First-principles data

- LiRh2Be2 [P4/mbm, No. 127]: r2SCAN mean Bader charge (Li) 0.84 e, mean Bader charge (Rh) -1.92 e, mean Bader charge (Be) 1.50 e
- Zr4Co2Ga5 [P2/m, No. 10]: r2SCAN electrons per atom (filled shells, Ga 4p) 2.2, band centre from the Fermi level (filled shells, Ga 4p) -2.89 eV
- SrNi3Ga2 [P6/mmm, No. 191]: r2SCAN unscreened plasma energy of free electrons 4.50 eV, least unscreened plasma energy over polarisations 2.38 eV, lowest plasmon 13.68 eV, plasmonic quality −ε1/ε2 at 633 nm 0.97, sunlight absorbed by an opaque piece 38 %, daylight through a 10 nm film 48 %
- CdUF6 [Fm-3m, No. 225]: r2SCAN+U calculated band gap 2.03 eV